Computed values

WC gives Pb$_5$S$_2$Se$_3$ (#139) (remark: doubtful: the gap is so narrow that the bands may be inverted) a reciprocal of the direction-averaged inverse hole effective mass of 0.114 m_e.
PET-OMAD-S (machine-learned potential) predicts that In$_5$PAs$_4$ (#82) has a lowest optical-branch frequency at the BZ center (negative for an imaginary mode) of 59.01 cm⁻¹, an average κ$_L$ at room temperature of 19.80 W/m·K, a phonon thermal conductivity perpendicular to the c-axis at room temperature of 19.89 W/m·K, a κ$_L$ along the c axis at room temperature of 19.62 W/m·K and a direction-averaged lattice contribution to the thermal conductivity at room temperature with every element isotopically pure of 19.83 W/m·K. As measured, InAs0.8P0.2 (alloy, F-43m) has a thermal conductivity of 0.15 W/(cm K), or 15 W/(m K) (polycrystal, 300 K, melt-grown).
r²SCAN predicts that hexagonal La2O3 (P-3m1) has a lowest optical-branch frequency at the BZ center (negative for an imaginary mode) of 101.7 cm⁻¹, an average κ$_L$ at room temperature of 4.121 W/m·K, a phonon thermal conductivity perpendicular to the c-axis at room temperature of 4.177 W/m·K, a κ$_L$ along the c axis at room temperature of 4.008 W/m·K and a direction-averaged lattice contribution to the thermal conductivity at room temperature with every element isotopically pure of 4.122 W/m·K.
Stillinger-Weber (force field) gives trigonal Cd3SSeTe (P3m1, no. 156) a mean atomic volume of 28.6 Å^3/atom.
GGA-PBEsol gives YPt$_6$B$_2$ (#191) a ΔH$_f$ of -0.68 eV atom⁻¹.
GGA-PBEsol predicts that MgHfN$_2$ (#166) has a mean atomic volume of 11.1 Å^3/atom.
r²SCAN predicts that VRuF$_6$ (#148) has a mean atomic volume of 12.2 Å^3/atom.
LDA predicts that Mg$_2$ScPd$_2$ (#12) has a mean atomic volume of 16.7 Å^3/atom.